Computed values

According to binary-encounter-Bethe (BEB) theory on Hartree-Fock orbitals with an ωB97M-V threshold, gaseous AlCl2(OH2) (name: aquadichloroaluminium) (remark: not checked against measurements) has a k_ion (Maxwellian electrons, kBT = 2 eV) of 5.8e-16 m³/s, a k_ion (Maxwellian electrons, kBT = 3 eV) of 3.5e-15 m³/s, a k_ion (Maxwellian electrons, kBT = 5 eV) of 1.9e-14 m³/s and a k_ion (Maxwellian electrons, kBT = 10 eV) of 8.9e-14 m³/s.